Computed values

When a surface Ti atom (bonded to 3 N, and to 2 F of the adsorbate; 1.0 Å above the adsorbate-free surface's top heavy atom) beside reacted ClF3 (split into ClF2 (on Ti) and F (on Ti)) on TiN(111), with a full layer of NH in the places of the next N (coverage 1.08 per nm²) is calculated with r2SCAN ΔSCF on r2SCAN+rVV10 geometries (remark: its lab check passed, but had no case like this; an idealized termination; other products may be lower), the E_B(Ti 2p3/2) − E_B(substrate Ti 2p3/2) is 1.45 eV, the initial-state contribution to the Ti 2p3/2 core-level shift relative to the substrate peak is 0.91 eV and the relaxation contribution to the Ti 2p3/2 chemical shift with respect to the substrate peak is 0.54 eV.